DFT results

We ran TM on a neutral native silver interstitial (Ag$_{i}$) in silver aluminium oxide (AgAlO$_2$) in I$\bar{4}$2d (32-site supercell, all Δμ = 0 relative to the elemental phases) (remark: doubtful: it includes the strain energy of another functional's geometry) and found that its E$_{form}$ is 3.12 eV.
We ran HSE06+D3(BJ) on a sheet of IrNiSe4 in C2/m (2 layers) and found that its WF is 5.64 eV.
When a magnesium dopant on a zinc site (MgZn) in ZrCo$_2$Zn intermetallic in P4/mmm (substitution level 1/8) is calculated with PBEsol, the density of electronic states g(E) within roughly 0.4 eV on either side of the Fermi level is 0.343 states/eV per atom.
We ran LDA on CaLa$_6$Te$_8$ (calcium lanthanum telluride) in I4/mmm (remark: doubtful) and found that its density of electronic states g(E) within roughly 0.4 eV on either side of the Fermi level is 0.400 states/eV per atom.
We ran HISS+SOC on a film, in (001) orientation, of WMoIrAg intermetallic (thickness ≈ 10 Å, indices referred to the ordered cell, Ru substituted for the outermost Mo) and found that its WF is 4.33 eV.
When a neutral tungsten-site vacancy (VW) (site 4 of 4) in W$_5$Mo$_7$ intermetallic in P2/m (simulation box of 24 atoms) is calculated with PBEsol, the density of electronic states g(E) within roughly 0.4 eV on either side of the Fermi level is 0.583 states/eV per atom.
When a cadmium dopant on a zinc site (CdZn) in ZrCuSiAs-type LaZnAsO (substitution level 1/8) is calculated with r2SCAN, the substitution energy E$_{sub}$ is 0.40 eV.
We ran PBEsol on Sn$_3$Ge$_4$ (tin germanide) in R$\bar{3}$m (remark: doubtful: it relaxed to a cell whose proportions differ from the given one's by over 8%) and found that its density of electronic states g(E) within roughly 0.4 eV on either side of the Fermi level is 0.077 states/eV per atom.
We ran PBEsol on LiTaO$_2$ (lithium tantalum oxide) in P6$_3$/mmc (remark: without LO-TO splitting) and found that its ω$_{max}$(Γ) is 680 cm^-1.
When the (100) surface of Be4B in P4/nmm (5.0 Å film) is calculated with r2SCAN, the surface energy σ is 2.18 J/m2.
When V$_{12}$AlSn$_3$ intermetallic in Fm$\bar{3}$ is calculated with PBEsol, the incompressibility is 172 GPa.
We ran r²SCAN+D4 on the (11$\bar{2}$0) facet of CdAlSbSe in R3m (10.8 Å thick) and found that its surface energy σ is 0.57 J/m2.